Calculated properties

CaScNi2Si4 in No. 38; r2SCAN meta-GGA; nearest neighbours (Ni–Si) 2.18 Å; nearest neighbours (Sc–Ni) 2.94 Å; nearest neighbours (Ca–Si) 2.97 Å
Cs3BiV2O8 in No. 164; r2SCAN shifted to the HSE06 gap with spin–orbit coupling; refractive index at long wavelengths 1.98; electronic permittivity 3.90; refractive index at 589 nm 2.04; birefringence at long wavelengths 0.009; birefringence at 589 nm 0.019; Abbe number 20
La3Sb2S in P-3m1; r2SCAN+rVV10; nearest neighbours (La–S) 3.05 Å; nearest neighbours (La–Sb) 3.20 Å
CdC6O4Cl2·3H2O in No. 15; r2SCAN+rVV10; theoretical band gap 1.37 eV
Ca4GeP4 in No. 137; r2SCAN shifted to the HSE06 gap; theoretical onset above band gap 0.83 eV; onset of direct absorption at 10 per μm 2.31 eV; direct absorption at 589 nm 4.9 per μm; efficiency of an ideal solar cell 0.5 μm thick by direct absorption 15.0 %
C13H10N4S in No. 15; r2SCAN+rVV10; volume 10.4 Å³/atom
Ca2PtZn6 in No. 164; r2SCAN meta-GGA (remark: metallic, and in good metals electrons carry most of the heat); bulk over shear modulus 3.84; longitudinal sound speed 3.83 km/s; transverse sound speed 1.68 km/s; mean sound speed 1.90 km/s; Debye temperature 216 K; minimum lattice thermal conductivity 0.59 W/(m K)
RbMnSe2 in I-4m2; r2SCAN+rVV10 (remark: metallic, and in good metals electrons carry most of the heat); bulk over shear modulus 2.18; longitudinal sound speed 3.43 km/s; transverse sound speed 1.83 km/s; mean sound speed 2.05 km/s; Debye temperature 202 K; minimum lattice thermal conductivity 0.43 W/(m K)